Simulation summary

compound, system, theory, remark, result
"wurtzite CoO(0001) with 5.7 bridging OH per nm² (a model of cobalt's native oxide), carrying the product of Ru(EtCp)2 → C14H17Ru* + H* (by C-H scission, and then H2O leaves to the gas, taking the surface's OH with it)", "reaction Ru(EtCp)(C7H8)* + H2 → RuH(C7H8)* + EtCpH, 1.40 nm² surface unit cell", rev-vdW-DF2//r2SCAN+rVV10, not checked against measurements; the precursor's own reaction is doubtful; this method nearly closes the oxide's gap, "reaction energy before product desorption, relative to the separated reactants 1.01 eV; overall reaction energy, separated reactants to separated products (annealed surface) 1.02 eV"
a-HfO2 slab with 6.7 surface OH per nm², "reaction O-[C4H12NSi]* + MoO2Cl2 → O-MoOCl2(O[C4H12NSi])* at a full inhibitor layer of bis(dimethylamino)dimethylsilane (bound by SiMe2(NMe2)2 + H* → SiC4H12N* + C2H7N; 1.7 per nm²), 1.19 nm² surface unit cell", r2SCAN+rVV10, not checked against measurements; one patch of a glass that a learned potential made, "reaction energy before product desorption, relative to the separated reactants -1.13 eV"
H/Si(110) (1 H on each first-layer Si), "reaction Si-H* + RuCp2 → Si-Ru(C5H5)* + CpH (RuCp2 = bis(cyclopentadienyl)ruthenium), 1.25 nm² surface unit cell", r2SCAN+rVV10, not checked against measurements; other bonds change too, "overall reaction energy, separated reactants to separated products 1.06 eV"
clean TiN(100) surface, "reaction [CH3O]* + Mo(CO)6 → [CH3O]Mo(CO)5* + CO at a full inhibitor layer of trimethoxy(propyl)silane (bound by Si(nPr)(OMe)3 → SiC5H13O2* + CH3O*; 1.7 per nm²), 1.78 nm² surface unit cell", rev-vdW-DF2//r2SCAN+rVV10, not checked against measurements, "reaction energy before product desorption, relative to the separated reactants 0.44 eV"
alpha-cristobalite SiO2(101) with a surface Cl concentration of 4.9 atoms nm⁻², "reaction MoOCl4 → MoOCl4* (with its Mo=O added across a bond of the surface's Si, which opens), 1.63 nm² surface unit cell", r2SCAN+rVV10, not checked against measurements, "reaction energy before product desorption, relative to the separated reactants 1.50 eV"
Ru(0001) with O adatoms occupying 25% of the hcp hollow sites in a (2×2) array, "reaction C3H9Si* → CH3* + C2H6Si* at a full inhibitor layer of (dimethylamino)trimethylsilane (bound by SiMe3(NMe2) → SiC3H9* + C2H6N*; 1.1 per nm²), 1.76 nm² surface unit cell", rev-vdW-DF2//r2SCAN+rVV10, r2SCAN+rVV10 missed its lab check on layers' densities and losses; the products may lie far above their lowest places, reaction energy with products adsorbed 0.87 eV
clean W(110) surface, "reaction [C4H9S]* + AlCl3 → Cl* + [C4H9S]AlCl2* at a full inhibitor layer of butanethiol (bound by BuSH → C4H9S* + ½ H2; 6.1 per nm²), less one molecule per cell,, 1.48 nm² surface unit cell", rev-vdW-DF2//r2SCAN+rVV10, not checked against measurements; other bonds change too; the reference layer relaxed to a lower form, "reaction energy before product desorption, relative to the separated reactants -1.36 eV; overall reaction energy, separated reactants to separated products 1.33 eV"
"O-precovered Mo(110) (θ = 0.5 ML, threefold hollows, 2×1 structure)", "reaction HfCl4 → HfCl3* + Cl* at a full inhibitor layer of aniline (bound by aniline → C6H6N* + ½ H2; 3.9 per nm²), less one molecule per cell,, 1.82 nm² surface unit cell", optB88-vdW//r2SCAN+rVV10, not checked against measurements, "reaction energy before product desorption, relative to the separated reactants -1.08 eV"
bare Cu(111), "reaction AlHMe2 → AlMe2* + H* (AlHMe2 = hydridodimethylaluminium) at a full inhibitor layer of butanethiol (bound by BuSH → C4H9S* + ½ H2; 6.1 per nm²), 1.48 nm² cell", optB88-vdW//r2SCAN+rVV10, not checked against measurements, "reaction energy before product desorption, relative to the separated reactants 0.76 eV"
a-MoO3 surface (4.1 OH nm⁻²) representing the native oxide of molybdenum, "reaction O-H* + Ru(tmm)(CO)3 → O-Ru(CO)3(tmm·H)* (Ru(tmm)(CO)3 = tricarbonyl(trimethylenemethane)ruthenium) at a full inhibitor layer of ethanol (bound by EtOH + OH* → C2H5O* + H2O; 3.4 per nm²), 1.46 nm² surface unit cell", HSE06-D3(BJ)//r2SCAN+rVV10, not checked against measurements; one patch of a glass that a learned potential made, "reaction energy before product desorption, relative to the separated reactants -1.05 eV"
hydroxylated monoclinic ZrO2(-111) facet bearing 4.5 bridging OH groups per square nanometer, "reaction [C5H7O2]* + Zr(NMe2)4 → NMe2* + [C5H7O2]Zr(NMe2)3* (Zr(NMe2)4 = tetrakis(dimethylamido)zirconium) at a full inhibitor layer of acetylacetone (enol) (bound by Hacac + OH* → C5H7O2* + H2O; 3.0 per nm²), 1.33 nm² surface unit cell", optB88-vdW//r2SCAN+rVV10, not checked against measurements; other bonds change too, "reaction energy before product desorption, relative to the separated reactants 1.39 eV"
uncovered cubic TaN(100) in a distorted form, "reaction HfCp(OMe)3 → Hf(C5H5)(OMe)2* + OMe* (HfCp(OMe)3 = (cyclopentadienyl)trimethoxohafnium), 1.54 nm² surface unit cell", optB88-vdW//r2SCAN+rVV10, not checked against measurements; a structure isn't fully relaxed; its electronic state is in doubt; the ideal slab's distortion is peculiar to this cell, "annealed-surface reaction energy, separated reactants to adsorbed products -3.25 eV"
"Cu2O(100) with 5.6 bridging OH per nm² (a model of copper's native oxide), carrying the product of Ru(cymene)(chd) → C16H21Ru* + H* (by C-H scission, and then H2O leaves to the gas, taking the surface's OH with it)", "reaction Ru(cymene)(C6H7)* + H2 → Ru(C6H7)(H2)* + cymene (with the co-reactant's H-H bond parted), 1.43 nm² surface unit cell", HSE06-D3(BJ)//r2SCAN+rVV10, not checked against measurements; the precursor's own reaction is doubtful, "overall reaction energy, separated reactants to separated products 1.85 eV"
(0001) facet of hexagonal La2O3 bearing 10.0 hydroxyl (OH) groups per square nanometer, "reaction [C6H6N]* + HfCl4 → Cl* + [C6H6N]HfCl3 at a full inhibitor layer of aniline (bound by aniline + OH* → C6H6N* + H2O; 3.3 per nm²), 1.20 nm² surface unit cell", optB88-vdW//r2SCAN+rVV10, "not checked against measurements; other bonds change too; the slab has a lower form; the surface has many forms, and lower ones may exist", "overall reaction energy, separated reactants to separated products 0.20 eV"
a-InGaZnO4 slab with 6.9 surface OH per nm², "reaction Hf(MeCp)2Me(OMe) → Hf(MeCp)2(OMe)* + Me* (with one of the surface's OH pulled off it and onto the Hf in the product's settled form, so that the unit has no bond to the surface; Hf(MeCp)2Me(OMe) = methoxo(methyl)bis(methylcyclopentadienyl)hafnium), 1.16 nm² surface unit cell", HSE06-D3(BJ)//r2SCAN+rVV10, "not checked against measurements; a product has no bond to the surface, and might desorb; one patch of a glass that a learned potential made; the slab has a lower form", "annealed-surface reaction energy, separated reactants to adsorbed products -2.55 eV"
2×1 reconstruction of the Si0.5Ge0.5 (100) surface terminated with one hydrogen per dimerized atom, "reaction Ge-H* + SiH3Cl → Ge-SiH3* + HCl, 1.22 nm² surface unit cell", HSE06-D3(BJ)//r2SCAN+rVV10, not checked against measurements; one random arrangement of the alloy, "reaction energy before product desorption, relative to the separated reactants 0.13 eV; overall reaction energy, separated reactants to separated products 0.33 eV; reaction energy for desorption of the gaseous product 0.20 eV"
"Ge(100)-(2×1), with one H on each dimer atom", "reaction Ge-H* + MoO2Cl2 → Ge-MoO2Cl* + HCl, 1.28 nm² cell", HSE06-D3(BJ)//r2SCAN+rVV10 with a ωB97M-V cluster correction, not checked against measurements, "reaction energy before product desorption, relative to the separated reactants -0.07 eV; overall reaction energy, separated reactants to separated products 0.19 eV; reaction energy for desorption of the gaseous product 0.25 eV"
wurtzite-phase ZnO(0001) hydroxylated to a coverage of 5.6 bridge-bonded OH per nm², "reaction O-H* + RuCp2 → O-Ru(C5H5)* + CpH (RuCp2 = bis(cyclopentadienyl)ruthenium), 1.08 nm² surface unit cell", optB88-vdW//r2SCAN+rVV10, not checked against measurements; the polar slab has an unscreened field, "reaction energy before product desorption, relative to the separated reactants 0.31 eV; overall reaction energy, separated reactants to separated products 1.20 eV; reaction energy for desorption of the gaseous product 0.89 eV"
clean Co(0001) surface, "reaction [C4H10O3P]* + HfCl4 → Cl* + [C4H10O3P]HfCl3* at a full inhibitor layer of butylphosphonic acid (bound by BuPO3H2 → PC4H10O3* + ½ H2; 5.4 per nm²), 1.47 nm² surface unit cell", r2SCAN+rVV10, not checked against measurements, "reaction energy before product desorption, relative to the separated reactants 0.21 eV"
clean Ir(111) surface, "reaction [C5H14NSi]* + MoO2Cl2 → Cl* + [C5H14NSi]MoO2Cl* at a full inhibitor layer of (dimethylamino)trimethylsilane (bound by SiMe3(NMe2) → SiC5H14N* + ½ H2; 1.9 per nm²), 1.59 nm² surface unit cell", r2SCAN+rVV10, not checked against measurements, "reaction energy before product desorption, relative to the separated reactants -0.18 eV"
amorphous TiO2 with 4.1 OH per nm², "reaction Ru(acac)2(CO)2 → Ru(acac)(CO)2* + acac* (Ru(acac)2(CO)2 = bis(acetylacetonato)dicarbonylruthenium), 1.46 nm² cell", HSE06-D3(BJ)//r2SCAN+rVV10, not checked against measurements; one patch of a glass that a learned potential made, "annealed-surface reaction energy, separated reactants to adsorbed products -1.15 eV"